First-principles data

Q: What does rev-vdW-DF2 give for SiN(ads) on Mo(110)?
A: The shortest N-Mo distance (adsorbate N, surface Mo) is 2.06 Å, the shortest Si-Mo distance (adsorbate Si, surface Mo) is 2.58 Å and the intra-adsorbate N–Si bond length is 1.82 Å.